HoMgSn (space group I4/mmm) by r2SCAN meta-GGA → electrical resistivity due to phonon scattering at 300 K in the direction of highest conductivity, calculated with r²SCAN 19.60 μΩ-cm
α-C2La by GGA-PBEsol → ρ(300 K) for 8 nm × 8 nm wire 20.9 μΩ-cm
AgS3Ta (space group Cmcm) by r2SCAN, harmonic → average force constant of the Ag atoms from the r2SCAN meta-GGA 63 N/m
SeTe (space group P3121) by r2SCAN with independent particles and optB86b-vdW's gap, where absorption reaches 1 per μm (remark: by direct transitions alone, 0.25 eV above the indirect gap) → threshold energy hν for an absorption coefficient of 1 per micron 0.43 eV